DFT results

At the r²SCAN+U fit to orders, Monte Carlo level, CuO$_{2}$Pt [No. 53] (transition: Néel) shows an antiferromagnetic ordering temperature T_N by total-energy mapping of 62 K.

According to r²SCAN+U fit to orders, Monte Carlo, O$_{20}$Ta$_{2}$Ti$_{3}$V$_{4}$W [No. 65] (transition: Néel) has an antiferromagnetic ordering temperature T_N by total-energy mapping of 84 K.

According to r²SCAN+rVV10 fit to orders, Monte Carlo, MnTe$_{4}$Y [No. 129] (transition: Néel) has an antiferromagnetic ordering temperature T_N by total-energy mapping of 375 K.